formula, system, theory, QTAIM charge of the reacting W atom at the transition state [e], QTAIM charge of the reacting C atom at the transition state [e], QTAIM charge of the reacting H atom at the transition state [e]
clean W(110), "reaction PhCOOH → C7H5O2* + H* (by C-H scission; PhCOOH = benzoic acid), 1.13 nm² supercell", r2SCAN+rVV10, 0.35, -0.47, -0.16